At the r²SCAN+rVV10 level, RhO(OH) (P212121) shows a mean atomic volume of 8 Å³ per atom.